InGaPAs (R3m), neutral Ga-on-In antisite, 28-atom cell, from the pure elements by DFT-PBE → ΔEf -0.3 eV
Al3As2Sb (No. 156), neutral V(Al) center (site 3 of 6), 36-atom cell, chemical potentials of the pure elements by DFT-PBE → ΔEf 3.2 eV